Ba2CdB6O12 (R-3) / r2SCAN meta-GGA / wavenumber of the most intense infrared band: 1406 cm-1 / integrated molar absorption coefficient of the strongest IR band: 6939 km/mol / total infrared intensity: 16746 km/mol / largest ωLO among the polar modes: 1520 cm-1
Sr2FeO3Cl (P4/nmm) / r2SCAN+U / maximum phonon wavenumber: 685 cm-1 / highest LO phonon frequency at Γ: 680 cm-1 / mean phonon frequency: 259 cm-1 / θD (from mean phonon frequency): 496 K / largest phonon band gap: 32 cm-1 / ZPE: 48.1 meV per atom
Sr₃CaSn₄O₁₂ (Pm) / r2SCAN meta-GGA (remark: without LO-TO splitting) / highest-frequency Γ mode without LO–TO splitting: 744 cm-1
TaRuSb (F-43m) / r2SCAN meta-GGA (remark: signs depend on the cell's orientation) / piezoelectric stress coefficient e14: -1.15 C/m²
CrSbO₅ (C2/c), absolute temperature 600 K / r2SCAN+U / a-axis lattice thermal conductivity: 4.1 W/m·K / κL along b: 3.3 W/m·K / lattice thermal conductivity along the c axis: 5.3 W/m·K
ordered InSe₀.₇₅S₀.₂₅ (P6₃mc), indium 3d core state, reference: indium, in space group 139 / r2SCAN meta-GGA / binding energy relative to the valence band maximum: 444.41 eV / core-level shift (CLS): 0.51 eV / initial-state contribution to the binding energy shift: -0.32 eV / final-state relaxation component of ΔBE: 0.82 eV
Zn(NH3)CO3 (Pna21) / r2SCAN+rVV10 / maximum phonon wavenumber: 3499 cm-1 / highest LO phonon frequency at Γ: 3499 cm-1 / mean phonon frequency: 945 cm-1 / θD (from mean phonon frequency): 1813 K / largest phonon band gap: 1690 cm-1 / ZPE: 175.7 meV per atom
Li2Cu2TeO6 (C2/m) / r2SCAN meta-GGA / square root of the a-axis mean-square displacement of Li at 298 K: 0.121 Å / rms displacement of Li along the b axis at 298 K: 0.167 Å / rms vibrational amplitude of lithium in the c direction at 298 K: 0.112 Å / square root of the a-axis mean-square displacement of Cu at 298 K: 0.089 Å / rms displacement of Cu along the b axis at 298 K: 0.061 Å / rms vibrational amplitude of copper in the c direction at 298 K: 0.113 Å
BaSrSiO₄ (P2₁2₁2₁) / r2SCAN meta-GGA / largest longitudinal component of the piezoelectric stress tensor in any direction: 0.08 C/m² / longitudinal d_max: 0.9 pC/N / maximum piezoelectric strain constant in shear: 2.8 pC/N / hydrostatic piezoelectric strain coefficient (magnitude): 0.0 pC/N / longitudinal piezoelectric g constant maximised over direction: 7.4 mV m/N / maximum k_t²: 0.0 %
magnesium ferrite (MgFe₂O₄) (Fd-3m), absolute temperature 600 K / r2SCAN+U / wavenumber below which vibrational modes carry 50% of the heat current: 64 cm-1 / wavenumber below which vibrational modes carry 90% of the heat current: 188 cm-1
Ba₂FeAs₂O₆ (C2/m) / r2SCAN+U / averaged Ba self-IFC: 98 N/m / averaged Fe self-IFC: 131 N/m / averaged As self-IFC: 438 N/m / averaged O self-IFC: 178 N/m
PdSbSe (P213) / r2SCAN meta-GGA / dω/dP of the highest-frequency phonon: 1.9 cm-1/GPa / mode gamma of the highest-energy phonon: 0.93 / minimum Grüneisen coefficient of vibrational modes with wavenumbers of at least 50 cm-1: 0.0 / B0: 91 GPa
ZnIn2TeS3 (P1) / r2SCAN+rVV10 and r2SCAN (remark: signs depend on the cell's orientation) / piezoelectric strain coefficient d31: -3.0 pC/N / piezoelectric strain coefficient d32: 1.8 pC/N / piezoelectric strain coefficient d33: 0.7 pC/N / piezoelectric strain coefficient d34: -1.9 pC/N / piezoelectric strain coefficient d35: -3.3 pC/N / piezoelectric strain coefficient d36: 8.8 pC/N
TiSn₉O₂₀ (C2/m) / r2SCAN meta-GGA / average vibrational frequency of the titanium atoms: 288 cm-1 / average vibrational frequency of the tin atoms: 213 cm-1 / average vibrational frequency of the oxygen atoms: 467 cm-1
ScTi₂N₂ (Immm) / r2SCAN meta-GGA / maximum phonon wavenumber: 600 cm-1 / mean phonon frequency: 370 cm-1 / θD (from mean phonon frequency): 709 K / largest phonon band gap: 101 cm-1 / ZPE: 68.7 meV per atom / cV(298 K): 0.562 J g⁻¹ K⁻¹
CuCo₄InSe₈ (F-43m) / r2SCAN meta-GGA (remark: signs depend on the cell's orientation) / piezoelectric strain coefficient d14: 3.9 pC/N